Simulation summary

ωB97X-D3(BJ) predicts that gaseous TiH3Cl⁺ (doublet, rearranged, cation of: chlorotrihydridotitanium) has a d_min(Ti–H) of 1.656 Å and a R_Ti–Cl of 2.117 Å.

ωB97X-D3(BJ) gives gaseous TiH2⁺ (quartet, rearranged, cation of: titanium dihydride) a d_min(Ti–H) of 2.123 Å and a H–Ti–H interatomic angle of 21 deg.